DFT results

At the GGA-PBE level, orthorhombic HfZr₂TiO₈ (hafnium zirconium titanium oxide) (space group Pmm2) (remark: doubtful: the cell and its end members may not have kept one structure) shows an excess enthalpy over a mechanical mixture of P4̄m2 HfZr₃O₈ and P4̄m2 HfTi₃O₈ of 23.38 meV/atom.